DFT results

| formula | system | method | remark | KE of reflected H [eV] | scattered H energy normalized to its incident energy [%] | angle of reflection θ_r of H relative to the normal [deg] | angular deflection of the scattered hydrogen from its initial direction [deg] |
|---|---|---|---|---|---|---|---|
| clean Ru(0001) | one impact of a neutral 25 eV H atom, incident along the normal, on a line that passes 0.77 Å from Ru at the top and 1.30 Å from Ru 2.0 Å below the top, slab at 0 K | r2SCAN molecular dynamics | not checked against measurements; one trajectory, not a mean; leaves out the loss to the electrons, which may be larger | 23.89 | 95.6 | 20 | 160 |
| amorphous Al2O3 bearing F, in a rearranged configuration | one impact of a neutral 5 eV H atom, incident along the normal, on a line that passes 1.32 Å from F 0.7 Å above the top and 1.45 Å from Al 0.5 Å below the top, slab at 0 K | r2SCAN molecular dynamics | not checked against measurements; one trajectory, not a mean; a learned potential made the glass | 3.95 | 79.1 | 21 | 159 |